Computed values

- Fe3Si [Fm-3m]: vdW-DF2 longitudinal sound speed 6.42 km s⁻¹, transverse sound velocity 3.29 km s⁻¹, Θ$_D$ 476 K [experiment: Debye temperature = 437 K (calorimetric)]